1. gallium sesquisulfide in #109: DFT (r2SCAN) D_calc 3.19 g/cm³, signed distance to the hull of all other phases (positive above) 17 meV per atom, E_coh 3.68 eV/atom [experiment: Ga2S3 (Cc): cohesive energy 3.92 eV per atom (heats of formation); Ga2S3 (α, monoclinic, Cc): density 3.74 g/cm³]
2. BeF4Mg in #63: DFT (PBEsol) D_calc 2.82 g/cm³
3. Ni5Pd4Zr3 in #38: DFT (r2SCAN) D_calc 9.59 g/cm³, signed distance to the hull of all other phases (positive above) 56 meV per atom, E_coh 5.29 eV/atom, density of states at the Fermi level 0.37 per eV per atom
4. KPt4Si4 in #97: DFT (r2SCAN) D_calc 9.36 g/cm³, E_coh 5.25 eV/atom, density of states at the Fermi level 0.319 per eV per atom [experiment: KPt4Si4 (tetragonal, I4/mcm): density 9.34 g/cm³ (directly measured, not X-ray density)]
5. B2CoMn in #38: DFT (r2SCAN) D_calc 6.82 g/cm³, signed distance to the hull of all other phases (positive above) 64 meV per atom, E_coh 5.40 eV/atom, density of states at the Fermi level 0.40 per eV per atom
6. Nb2Se3 in #11: DFT (r2SCAN) D_calc 6.80 g/cm³, signed distance to the hull of all other phases (positive above) 38 meV per atom, E_coh 5.09 eV/atom, density of states at the Fermi level 0.40 per eV per atom [experiment: density 7.012 g/cm³ (Mo2S3 type, X-ray density, X-ray diffraction)]
7. UNi4As2 in P42/mnm, no spin: DFT (r2SCAN) D_calc 10.73 g/cm³, E_coh 4.67 eV/atom, density of states at the Fermi level 1.372 per eV per atom
8. Al6Ca4O12S in #217: DFT (r2SCAN) D_calc 2.47 g/cm³, signed distance to the hull of all other phases (positive above) 11 meV per atom, E_coh 6.15 eV/atom
9. O6Pb2SbY in #5: DFT (r2SCAN) D_calc 8.25 g/cm³
10. LaYO2 in R-3m: DFT (PBEsol) D_calc 5.77 g/cm³, signed distance to the hull of all other phases (positive above) 142 meV per atom, density of states at the Fermi level 0.26 per eV per atom
11. N2NaO2Zr3 in #166: DFT (PBEsol) D_calc 6.18 g/cm³, signed distance to the hull of all other phases (positive above) 21 meV per atom, density of states at the Fermi level 0.30 per eV per atom
12. AgPd3S4 in #65: DFT (r2SCAN) D_calc 5.83 g/cm³, signed distance to the hull of all other phases (positive above) 32 meV per atom, E_coh 3.72 eV/atom, density of states at the Fermi level 0.24 per eV per atom
13. Ba11BiCu6O36W6 in #1: r2SCAN+U D_calc 7.58 g/cm³, signed distance to the hull of all other phases (positive above) 62 meV per atom
14. MgPd3Te4 in P-3m1: DFT (r2SCAN) D_calc 7.80 g/cm³, signed distance to the hull of all other phases (positive above) 99 meV per atom, E_coh 3.33 eV/atom, density of states at the Fermi level 0.50 per eV per atom
15. CsSc10Te12 in #11: DFT (r2SCAN) D_calc 5.03 g/cm³, signed distance to the hull of all other phases (positive above) 6 meV per atom, E_coh 4.37 eV/atom, density of states at the Fermi level 0.58 per eV per atom
16. Al4C4Hf in #164: DFT (r2SCAN) D_calc 5.29 g/cm³, signed distance to the hull of all other phases (positive above) 10 meV per atom, E_coh 6.10 eV/atom, density of states at the Fermi level 0.10 per eV per atom
17. AlMg12Sc5 in #157: DFT (r2SCAN) D_calc 2.20 g/cm³, signed distance to the hull of all other phases (positive above) 52 meV per atom, E_coh 2.50 eV/atom, density of states at the Fermi level 0.57 per eV per atom
18. Ag6Au5B4Pt19 in #6: DFT (r2SCAN) D_calc 17.45 g/cm³, E_coh 5.04 eV/atom, density of states at the Fermi level 0.349 per eV per atom
19. BiLiRa2Se in #194: r2SCAN+rVV10 D_calc 6.70 g/cm³, signed distance to the hull of all other phases (positive above) 8 meV per atom, E_coh 3.49 eV/atom
20. C4NTa5 in #166: DFT (r2SCAN) D_calc 14.55 g/cm³, signed distance to the hull of all other phases (positive above) 64 meV per atom, E_coh 8.26 eV/atom, density of states at the Fermi level 0.33 per eV per atom
21. F4KTl3 in #129: r2SCAN+rVV10 D_calc 7.44 g/cm³, signed distance to the hull of all other phases (positive above) 28 meV per atom, E_coh 3.57 eV/atom
22. NiAs-type magnesium telluride in #194: r2SCAN+rVV10 D_calc 4.85 g/cm³, signed distance to the hull of all other phases (positive above) 29 meV per atom, E_coh 3.15 eV/atom [experiment: MgTe (phase not stated): cohesive energy 571 kJ/mol, or 2.96 eV per atom (heats of formation); MgTe (β, wurtzite, P63mc): density 3.81 g/cm³]
23. IrPd12Pt3Sb16 in #164: DFT (r2SCAN) D_calc 10.07 g/cm³, signed distance to the hull of all other phases (positive above) 51 meV per atom, E_coh 3.98 eV/atom, density of states at the Fermi level 0.53 per eV per atom
24. Hg3PbS4 in #121: DFT (r2SCAN) D_calc 6.92 g/cm³, E_coh 2.24 eV/atom
25. Ni3Ga3Sn in P-3m1: DFT (r2SCAN) D_calc 8.03 g/cm³, E_coh 3.97 eV/atom, density of states at the Fermi level 0.414 per eV per atom
26. AlSi6C6NH in #164: r2SCAN+rVV10 D_calc 3.04 g/cm³, signed distance to the hull of all other phases (positive above) 48 meV per atom, E_coh 6.18 eV/atom
27. Ni2ZnGe in Fm-3m: DFT (PBEsol) D_calc 9.05 g/cm³, signed distance to the hull of all other phases (positive above) 43 meV per atom, density of states at the Fermi level 0.47 per eV per atom
28. KNbTe2 in #160: r2SCAN+rVV10 D_calc 5.77 g/cm³, signed distance to the hull of all other phases (positive above) 35 meV per atom, E_coh 3.97 eV/atom
29. magnesium metagermanate in #62: r2SCAN+rVV10 D_calc 4.50 g/cm³, signed distance to the hull of all other phases (positive above) 13 meV per atom, E_coh 5.28 eV/atom [experiment: MgGeO3 (ilmenite, R-3): density 4.97 g/cm³]
30. Ca4Fe6Ni5 in #189: DFT (r2SCAN) D_calc 5.13 g/cm³, signed distance to the hull of all other phases (positive above) 175 meV per atom, E_coh 3.88 eV/atom, density of states at the Fermi level 0.98 per eV per atom
31. AlGaMo in #141: DFT (r2SCAN) D_calc 7.12 g/cm³, signed distance to the hull of all other phases (positive above) 13 meV per atom, E_coh 4.28 eV/atom, density of states at the Fermi level 0.13 per eV per atom
32. O9Sr5Ti2 in #139: r2SCAN+U D_calc 4.94 g/cm³, signed distance to the hull of all other phases (positive above) 28 meV per atom